r²SCAN run on Cu2ZnGeO4 (001) in No. 13 finished: surface energy = 0.75 J/m2
r²SCAN run on strontium zirconium nitride (SrZr4N5) in No. 12 finished: bulk modulus = 204 GPa